formula & case & method & electronic density of states near the Fermi level (within about 0.2 eV) [states/eV per atom] & mean Fermi velocity ⟨v$_F$⟩ [10⁵ m/s] & unscreened plasma energy averaged over polarisation directions [eV] & bulk resistivity × MFP, directional mean [10⁻¹⁶ Ω m²] & elastic strain energy [meV per atom] & τ [GPa] \\
\hline
CrB-type NbB & +1.12% shear strain between [010] and [001] & r2SCAN & 0.227 & 6.088 & 4.896 & 14.25 & 0.876 & 2.209 \\